1. Pb3GeSe4 in P4/mmm: r²SCAN cell length a 4.286 Å, c lattice constant 12.14 Å, crystal density 7.518 g cm⁻³, average nearest-neighbor distance 2.946 Å
2. VFeB8 in P2/m: PBEsol formation enthalpy -0.31 eV atom⁻¹
3. TiSi2GeO8 in P-1, under an applied pressure of 12 GPa: PBEsol cell volume per atom 8.5 Å³ per atom
4. Ga4Al2PAs5 in Cm: PW91 conduction-band effective mass 0.06 m₀
5. TiWGe2Si2 in C2: SevenNet-l3i5 (machine-learned potential) bulk modulus B 170 GPa
6. CaMgMn2Bi4 in Pmm2, at 2 GPa: PBEsol maximum distance from Mg to its first-shell neighbors 3.370 Å, volume change -4.367 %
7. Y2ScTaO7 in Cmmm: HSEsol calculated minimum direct energy gap 4.764 eV
8. YLuSi2O7 in C2/m: r²SCAN conduction-band effective mass 0.51 m₀
9. Ti2CN in C2/m, ordered, space group R-3m: SCAN (remark: doubtful: it includes the strain energy of another functional's geometry) ΔE vs. C2/m order 0.383 meV/atom
10. V2TaAsS6 in Cm: PBE+D3(BJ) cell volume per atom 18.6 Å³ per atom
11. SnCdO2 in P4mm, in the SnZnO2 lattice: HSE06@PBE calculated band-gap energy 1.05 eV
12. CoAu in R-3m, in the AgAu lattice: AM05 DOS within ~0.2 eV of EF 1.475 states/eV per atom, Fermi-surface average of vF 2.716 10⁵ m/s, spin polarization ratio near the Fermi energy -79.47 %, maximum local spin moment 1.916 μB
13. NaLiO4 in P2/m: PBEsol cell length a 3.998 Å, lattice parameter b 3.309 Å, c lattice constant 4.888 Å, crystal density 2.412 g cm⁻³, average nearest-neighbor distance 1.616 Å, conventional unit cell angle β 90.55 °
14. niningerite (magnesium sulfide), +1.8% shear deformation between [001] and [110]: PBE static εr 16.4 [expt.: unstrained MgS (rock salt, Fm-3m): static permittivity 11]
15. Al2Ga2N3As in P3m1: LDA calculated band-gap energy 0.00 eV
16. GeBi2Se2Te2 in I-4m2: PBE cell volume per atom 31.7 Å³ per atom
17. WS2 (tungsten disulfide), ultrathin sheet: optB86b-vdW lowest zone-centre optic mode frequency (negative when imaginary) 291.1 1/cm
18. ordered Ga0.25Al0.75As0.25Sb0.75 in Cm, biaxial ε∥ = +1%, (100) plane: PBEsol conduction-band effective mass 0.05 m₀
19. LiNb2O4 in Fd-3m: PBEsol cell volume per atom 11.0 Å³ per atom
20. ordered W0.75Mo0.25O3 in P4mm, under an applied pressure of 16 GPa: LDA (remark: doubtful: the gap is so narrow that the bands may be inverted) direction-averaged hole mass mh (harmonic mean) 1.546 m₀
21. Ba3PbSn4O12 in Pmm2: MACE-MPA-0 (machine-learned potential) formation enthalpy -2.13 eV atom⁻¹
22. NiWMo2 in Cmm2, uniaxially strained by -1.6% along [100]: PBEsol cell volume per atom 14.2 Å³ per atom
23. PbCdSe2 in R-3m: SevenNet-0 (machine-learned potential) C44 23.64 GPa, Voigt-Reuss-Hill Poisson ratio ν_VRH 0.339, isotropic aggregate VP 3.318 km/s, speed of sound (shear waves, polycrystal) 1.636 km/s, elastic Debye temperature θD 183.1 K
24. GeSb2S4, ultrathin sheet: HSE06 (remark: doubtful: the step to a band edge, which was taken from another method's bands, may not hold here) VBM depth below vacuum 5.10 eV